RhSbO₄ (P2₁/c) by DFT-r2SCAN → lattice parameter a 5.563 Å, length of lattice vector b 4.633 Å, unit-cell parameter c 5.624 Å, conventional unit cell angle β 112.2 °
YSc₂Ag₃S₆ (P31m) by SevenNet-0+D3(BJ) (machine-learned potential) → highest Γ-point phonon frequency of the simulation cell 329.6 cm-1, alloy formation enthalpy from the P3m1 parent compounds YAgS₂ and ScAgS₂ -1.840 meV per atom
AuSn₂Sb(112̄0) slab (R3̄m), 4.2 Å film by DFT-r2SCAN → average nearest-neighbor distance 2.786 Å, extent of the slab's atomic coordinates along the surface normal 3.104 Å, min. internuclear distance 2.745 Å
MnCo2 (Cmcm), (010) surface, 19.0 Å film by DFT-r2SCAN → DOS near E_F (about ±0.2 eV) 0.992 states/eV per atom, spin polarisation near the Fermi level -52.84 %, highest spin moment of any atom 3.278 μB
TiTaSi4 (F222), neutral Ti-on-Si antisite (10-fold site), 36-atom cell, from the pure elements by PET-OMat-S (machine-learned potential) → formation enthalpy 0.69 eV
Y6NiBr10 (P-1), Se substituting for Br (site 4 of 5), 1 in 20 by N12 → calculated energy gap between occupied and unoccupied states 0.000 eV
MoPd₂ (I4/mmm), neutral vacant Mo site, 27-atom cell by PBEsol+DMFT → largest screened d-shell local moment in the paramagnetic phase 0.201 μB, maximum instantaneous local moment of a d shell 1.833 μB
Ba2Al3GaO8 (P3) by DFT-PBEsol (remark: doubtful) → direction-averaged hole mass m_h (harmonic mean) 2.337 m₀